Calculated properties

When the reaction N-H* + AlH3(NMe3) → N-AlH2(NMe3)* + H2 (first ligand exchange) on β-Si₃N₄(0001) surface with 6.0 NH₂/nm² and 6.0 NH/nm² (1.50 nm² cell) is calculated with r2SCAN+rVV10, the ZPE correction to the activation energy relative to the adsorbed state is -0.14 eV, the zero-point vibrational energy (ZPVE) correction to the transition state energy with respect to the isolated reactants is -0.08 eV, the ZPE correction to the pre-reaction adsorption energy is 0.06 eV and the vibrational zero-point energy of the separated products relative to the separated reactants is -0.19 eV. We ran r2SCAN+rVV10 on the etch step (*O)2SiF2 + H2O(g) → (*O)SiF2(OH) + *OH (H2O breaking the Si-O back bond; once the site has reacted with 2 HF) on bare α-quartz SiO2(0001), closed by siloxane bridges (1.44 nm² cell) and found that its ZPE correction to the activation energy from the adsorbed state is -0.05 eV, its ΔZPE‡ (separated reactants → TS) is 0.01 eV, its ZPE correction to the adsorption energy before reaction is 0.06 eV and its ZPE correction to the reaction energy (separated reactants → product) is 0.08 eV. When the etch step (*Ge)2(*GeH)Ge• + CH2F2(g) → (*Ge)2(*GeH)GeF + CH2F(g) (the dangling bond taking F from CH2F2) on (2×1)-reconstructed Ge(100) surface with each dimer atom capped by a single H (1.28 nm² cell) is calculated with r2SCAN+rVV10, the zero-point energy correction to the barrier relative to the adsorbed reactant is -0.10 eV, the zero-point correction to the barrier measured from the separated reactants is -0.08 eV, the zero-point energy correction to the adsorption energy prior to reaction is 0.02 eV and the vibrational zero-point energy of the separated products relative to that of the separated reactants is -0.16 eV. When the reaction SiHCl* → SiCl* + H* (decomposition of an adsorbed fragment; the group's H moves to a surface Ge atom that is two bonds from its site) bridging the two atoms of one dimer (Ge and Ge) on otherwise adsorbate-free Si(001)(2×1) whose topmost atomic layer is Ge (2.36 nm² cell) is calculated with r2SCAN+rVV10, the zero-point vibrational energy correction to the activation barrier is -0.10 eV and the zero-point correction to the reaction energy is -0.02 eV.